Formula  Symmetry  Theory  Remark  Result
Zr₂N  P4₂/mnm  GGA-PBEsol  -  elastic stiffness c33 379.4 GPa; elastic stiffness c44 125.7 GPa; ν (Hill average) 0.303
LaRa₂SbO₆  R3̄  GGA-PBEsol  -  elastic stiffness c33 179.9 GPa; elastic stiffness c44 51.01 GPa; ν (Hill average) 0.418; longitudinal sound speed in the polycrystalline material 4.348 km/s; S-wave velocity of the polycrystalline material 1.629 km/s; elastic-constant Debye temperature TD 216.6 K
AgPdLu₂  P4/mmm  GGA-PBEsol  -  elastic stiffness c33 122.3 GPa; elastic stiffness c44 43.37 GPa; ν (Hill average) 0.328; longitudinal sound speed in the polycrystalline material 3.558 km/s; S-wave velocity of the polycrystalline material 1.798 km/s; elastic-constant Debye temperature TD 219.3 K
ZrLiNO  P6̄m2  GGA-PBEsol  doubtful: two programs disagree under PBEsol  elastic stiffness c33 470.1 GPa
InLi₂BS₄  I4̄  GGA-PBEsol  -  elastic stiffness c33 69.05 GPa; elastic stiffness c44 35.38 GPa; ν (Hill average) 0.303; longitudinal sound speed in the polycrystalline material 5.237 km/s; S-wave velocity of the polycrystalline material 2.784 km/s; elastic-constant Debye temperature TD 350.4 K
Co₂ZrLa  P4/mmm  HSE  -  elastic stiffness c33 215.1 GPa; elastic stiffness c44 19.61 GPa; ν (Hill average) 0.344
C2V3Mo  P-3m1  GGA-PBEsol  -  elastic stiffness c33 475.0 GPa; elastic stiffness c44 101.7 GPa; highest Γ-point phonon frequency of the simulation cell 780.1 1/cm; ΔH_mix relative to CV₂ (P3̄m1) and CMo₂ (P3̄m1) -20.75 meV per atom; ν (Hill average) 0.261; longitudinal sound speed in the polycrystalline material 7.962 km/s
V₂HfC₂  R3̄m  GGA-PBEsol  -  elastic stiffness c33 425.3 GPa; elastic stiffness c44 82.24 GPa; ν (Hill average) 0.277; longitudinal sound speed in the polycrystalline material 6.548 km/s; S-wave velocity of the polycrystalline material 3.635 km/s; elastic-constant Debye temperature TD 536.2 K